Simulation summary

Cu2SiSeS3 (P1) | DFT-r2SCAN | lowest zone-center optical phonon frequency (negative if imaginary) 89.56 cm⁻¹
CrMo4 (R-3m) | HISS | lowest zone-center optical phonon frequency (negative if imaginary) 225.5 cm⁻¹